With CHGNet 0.3.0 (machine-learned potential), we obtain for BaSrCa2Ti4O12 (I4/mmm) an atomic volume of 12 Å^3/atom.
Calculations on HfTi4C2N3 (Imm2) with DFT-PBE yield an atomic volume of 10 Å^3/atom.